DFT results

- monoclinic K3Na3Cd3SnPb2S12 (space group C2): HSE06 theoretical VBM–CBM gap 2.43 eV
- hexagonal Zr6PdSe2 (space group P-62m): r2SCAN theoretical VBM–CBM gap 0.00 eV
- tetragonal Nb5Al3 (space group I4/mcm): HSE06 theoretical VBM–CBM gap 0.00 eV
- orthorhombic Na3LiO4 (space group Amm2): DD-r2SCANH theoretical VBM–CBM gap 6.85 eV
- monoclinic WSTe (space group Pm): r2SCAN+D3(BJ) theoretical VBM–CBM gap 0.88 eV
- rhombohedral HfZrVS6 (space group R3), 2D form, layer number N = 1: rVV10 theoretical VBM–CBM gap 0.00 eV
- cubic Tl2ReCl6 (space group Fm-3m), (111) face, t_film = 11.2 Å: HSE06 (remark: not the ground state) theoretical VBM–CBM gap 2.68 eV
- tetragonal Ir5Rh4 (space group I4/mmm), (100) face, t_film = 4.0 Å: HSE06 theoretical VBM–CBM gap 0.00 eV
- orthorhombic WIr3 (space group Pmmn), (001) face, t_film = 9.6 Å: PBEsol theoretical VBM–CBM gap 0.00 eV
- BaSr3Hf2Se8 (space group Pm): SOGGA11-X theoretical VBM–CBM gap 4.71 eV
- Hf3ZrCo2 (space group Pmc21): r2SCAN theoretical VBM–CBM gap 0.00 eV
- Zr4SeS3 (space group I4mm): HSEsol theoretical VBM–CBM gap 0.00 eV
- cubic RhBiSe (space group P213), (001) face, t_film = 6.3 Å: HSE06 theoretical VBM–CBM gap 0.15 eV
- Al2PAs (space group Pmn21), (100) surface, 7.9 Å film: MS1 theoretical VBM–CBM gap 2.21 eV
- Pt4NiCo5 (space group Cmmm): r2SCAN theoretical VBM–CBM gap 0.00 eV
- ScPdIn2 (space group Cmcm), (001) surface, 14.5 Å film: LDA theoretical VBM–CBM gap 0.00 eV
- LaIrGeN (space group P4/nmm): HSE06 theoretical VBM–CBM gap 0.00 eV
- Ta6Nb (space group R-3), (10-11) surface, 8.2 Å film: HSE06 theoretical VBM–CBM gap 0.00 eV
- tetragonal MoRh2Co (space group I4/mmm), (100) face, t_film = 7.5 Å: PBEsol theoretical VBM–CBM gap 0.00 eV
- trigonal Ga3AlAs4 (space group P3m1), (11-20) face, t_film = 10.0 Å: PBE0@PBE theoretical VBM–CBM gap 2.59 eV [experiment: Ga0.75Al0.25As (alloy, F-43m): band gap 1.81 eV (film, 300 K, direct, reflectivity)]
- tetragonal BaCa2Mg (space group P4mm), (110) face, t_film = 5.8 Å: r2SCAN theoretical VBM–CBM gap 0.00 eV
- tetragonal Hf2PtSi2 (space group P4/mbm), (100) face, t_film = 12.6 Å: LDA theoretical VBM–CBM gap 0.00 eV
- tetragonal PbSnSe2 (space group P4/nmm), (100) face, t_film = 8.5 Å: HSE06 theoretical VBM–CBM gap 1.15 eV
- Sr2VN3 (space group C2/c), (001) surface, 6.1 Å film: r2SCAN+rVV10 theoretical VBM–CBM gap 1.93 eV